Formula  Symmetry  Functional  Remark  Relative total energy (P42/mnm phase taken as zero) [meV per atom]
CO2  Pa-3  SCAN0  doubtful: it includes the strain energy of another functional's geometry  -10.10